{"compound": "bare monoclinic HfO2(-111)", "system": "O atom (bonded to C and Al, and to Hf of the surface) of intact adsorbed AlMe2(OiPr), coverage 0.76 per nm²", "method": "r²SCAN on r²SCAN+rVV10 geometries", "Bader charge on O in the ground state [e]": -1.34, "Q_Bader of O (final state, incl. core-hole charge) [e]": -0.79, "gain in QTAIM electron population of the adsorbate due to the core hole (exaggerates the charge transfer)": 0.18}
{"compound": "monoclinic zirconium(IV) oxide", "system": "C-Ga pair (C_O–Ga_Zr), charge +1, on the O site with 3 Zr at 2.05 to 2.16 Å", "method": "DFT (r2SCAN)", "average net Bader charge of 2 oxygen atoms at a distance of 2.0 Å from the defect centre [e]": -1.24, "Bader atomic charge at a single O site (distance to defect centre: 2.2 Å) [e]": -1.37, "Bader atomic charge at a single O site (distance to defect centre: 2.5 Å) [e]": -1.35, "Bader atomic charge at a single Zr site (distance to defect centre: 2.7 Å) [e]": 2.51, "Bader atomic charge at a single Zr site (distance to defect centre: 2.9 Å) [e]": 2.64, "Bader atomic charge at a single O site (distance to defect centre: 2.9 Å) [e]": -1.36}